formula  space group  case  method  remark  result  measured
L12 TiAl3  Pm-3m  (111) surface, 11.4 Å film  PBEsol  -  theoretical bandgap 0.0 eV  bulk TiAl3 (phase not stated): band gap = 0 eV (metallic, no gap)
Y₃SnTe₂  C2/c, No. 15  Se at the Te position (site 2 of 2), substitution level 1/12  optB88-vdW  -  mean density of states in a window of roughly ±0.4 eV centred on EF 0.335 states/eV per atom  -
V2Sn  I4/mmm  (100) surface, 4.8 Å film  LDA  doubtful: it includes the strain energy of another functional's geometry  surface formation energy 2.3 J/m²  -
ordered ScP₀.₂As₀.₈  Immm, No. 71  -  r²SCAN  -  formation energy per atom -1.6 eV/atom  -
Sc₅Ag₄Zn(110) surface  P4/mmm, No. 123  7.2 Å thick layer  PET-OMAD-S (machine-learned potential)  -  surface formation energy 1.2 J/m²  -
V5W4Ru  P4/mmm  (110) surface, 8.6 Å film  r²SCAN+D3(BJ)-ATM  -  mean density of states in a window of roughly ±0.2 eV centred on EF 0.801 states/eV per atom  -
Sr₂CdO₃(101̄0) surface  P3̄m1, No. 164  6.1 Å thick layer  PBEsol  doubtful: the cells may differ in a second way, such as a distortion that only some of them made, so their differences needn't come from the stated change  surface formation energy 1.1 J/m²  -
Ni₈In₂Bi  P4/mmm, No. 123  neutral Ni antisite on the In site, supercell size: 44 atoms  r²SCAN+rVV10  -  mean density of states in a window of roughly ±0.4 eV centred on EF 0.780 states/eV per atom; spin polarisation of the electronic states near the Fermi level -35.54 %; total magnetic moment per cell 7.158 μ_B; largest atomic spin magnetic moment 0.904 μ_B  -
Ti₂BN(100) surface  Cmcm, No. 63  4.7 Å thick layer  HSE06  doubtful: it includes the strain energy of another functional's geometry  surface formation energy 3.2 J/m²  -
Sr₂CuO₃  Immm, No. 71  Pb at the Sr position, substitution level 1/10  PBEsol  -  a-axis lattice constant 3.492 angstrom; unit-cell edge length b 3.914 angstrom; cell length c 12.51 angstrom; average distance from the dopant site to its 7 nearest neighbors 2.616 angstrom; change in average atomic volume 0.451 %  -
Fe2NiGa  F-43m  neutral Ga-on-Ni antisite, 32-atom cell  PBEsol  -  average outward breathing displacement of the defect's nearest neighbours 0.049 angstrom; displacement d_max of the most displaced host atom 0.085 angstrom  -
CoCuInBi  Pmc21  (010) surface, 11.0 Å film  r²SCAN  -  mean density of states in a window of roughly ±0.2 eV centred on EF 0.697 states/eV per atom  -
B6P2AsSb3  P3m1  neutral Sb interstitial, 48-atom cell  LDA  -  theoretical HOMO-LUMO gap 0.000 eV  -
ZnMoN₂(112̄0) surface  P6₃/mmc, No. 194  4.3 Å thick layer  LDA  -  VBM depth below vacuum 4.6 eV  -
Cu₇Al  Fm3̄m, No. 225  Ga at the Al position, substitution level 1/4  PBEsol  -  mean density of states in a window of roughly ±0.4 eV centred on EF 0.289 states/eV per atom  -
ordered In₀.₇₅Ga₀.₂₅Sb  Cm, No. 8  Sn at the Sb position (site 6 of 8), substitution level 1/24  vdW-DF2  doubtful: it includes the strain energy of another functional's geometry  substitution energy 0.6 eV  -
ZrS₂  -  As at the S position in a sheet, substitution level 1/24  HSE06  doubtful: the cell isn't fully relaxed  theoretical largest energy gap near the Fermi level 1.256 eV; theoretical HOMO-LUMO gap 0.000 eV  -
NiCu₂Si  I4̄m2, No. 119  neutral Cu vacancy (site 2 of 2), supercell size: 32 atoms  r²SCAN-L  -  mean density of states in a window of roughly ±0.4 eV centred on EF 0.444 states/eV per atom  -
ScAgSe2  P212121  (010) surface, 9.8 Å film  PBEsol  -  VBM depth below vacuum 5.6 eV  -
CuGeO₃  -  neutral O vacancy (site 2 of 3) in a sheet, supercell size: 30 atoms  r²SCAN  not the ground state; doubtful  E_vac − E_CBM 6.0 eV  -
Ga₃N₂P  Cm, No. 8  Si at the N position (site 3 of 4), substitution level 1/12  r²SCAN0  doubtful  theoretical largest energy gap near the Fermi level 1.252 eV; theoretical HOMO-LUMO gap 1.252 eV  -
Zr6CN5  C2/m  As substituting for N (site 2 of 3), 20% As  r²SCAN  -  a-axis lattice constant 5.835 angstrom; unit-cell edge length b 10.16 angstrom; cell length c 5.860 angstrom; average distance from the dopant site to its 6 nearest neighbors 2.586 angstrom; change in average atomic volume 11.37 %  -
zincblende GaN  F4̄3m, No. 216  As at the Ga position, substitution level 1/16  HSE06  -  theoretical largest energy gap near the Fermi level 1.739 eV; theoretical HOMO-LUMO gap 1.463 eV  undoped GaN (zincblende, F-43m): band gap = 3.3 eV (0 K)
CaCd₂(101̄0) surface  P6₃/mmc, No. 194  5.1 Å thick layer  v2-sregTM  -  E_vac − EF 3.1 eV  -